Computed values

CaAg2As2 [I4/mmm, no. 139] | r²SCAN | mean atomic volume: 21.2 Å³/atom